{"formula": "3R-WS2", "sg": "R3m", "xc": "AM05", "computed band gap [eV]": 1.0, "expt.": "optical gap 2.07 eV (3R)"}
{"formula": "trigonal MoWSSe₃", "sg": "P3m1", "xc": "B3LYP", "computed band gap [eV]": 1.7}
{"formula": "CdHgZnTe3", "sg": "P3m1", "case": "-3.6% biaxial strain in the (0001) plane, other dimensions held", "xc": "optB88-vdW", "computed band gap [eV]": 0.2}
{"formula": "tetragonal Hf₃PbBa₂O₉", "sg": "P4/mmm", "xc": "HSE06@PBE", "computed band gap [eV]": 4.8}
{"formula": "monoclinic Bi₇Cs₃Se₁₂", "sg": "Cm", "case": "ε_[100] = +1%, uniaxial", "xc": "HSE06@PBE", "computed band gap [eV]": 1.1}
{"formula": "tetragonal Ta₈N₅", "sg": "P4/mmm", "xc": "LDA", "computed band gap [eV]": 0.0}
{"formula": "hexagonal AlGaIn₂Se₆", "sg": "P6̄m2", "xc": "PBEsol+D3(BJ)", "computed band gap [eV]": 0.0}
{"formula": "K3ZnH5", "sg": "I4/mcm", "case": "+1.5% biaxial strain in the (100) plane", "xc": "HSE06@PBE", "computed band gap [eV]": 4.8}